First-principles data

C_B(0,1)–C_N(-1,-1) defect pair in hBN under (−0.5, −0.5)% strain / our DFT code (HSE06) / 0–0 transition energy 2.724 eV / HR parameter S 3.05 / radiative lifetime τ_rad 10.0 ns / Stark-effect dipole moment change 10.4 D / triplet excitation energy 1.96 eV
NV⁻ in diamond (ε = (+2, +2, +2)%) / our DFT code (PBE) / 0–0 transition energy 1.715 eV / HR parameter S 1.89 / z-axis Stark dipole moment 2.36 D
OV (q = 0) in 3C-SiC with strain components (−1%, −1%, −1%) / VASP (PBE, k-mesh) / 0–0 transition energy 1.154 eV / HR parameter S 1.46 / z-axis Stark dipole moment -1.06 D
neutral OV center in 3C-SiC with three back C atoms under (+0.5, +0.5, 0)% strain / VASP (PBE, k-mesh) / 0–0 transition energy 0.5872 eV / HR parameter S 5.36 / radiative lifetime τ_rad 694 ns